hcp Cd [P63/mmc], -1.5% uniaxial strain along [11-20]
functional: optPBE-vdW
remark: without LO-TO splitting
highest Γ-point phonon frequency: 102 cm^-1

Cd2GeSe4 [I-42m], +2.4% biaxial strain in the (001) plane
functional: r²SCAN
remark: without LO-TO splitting
highest Γ-point phonon frequency: 282 cm^-1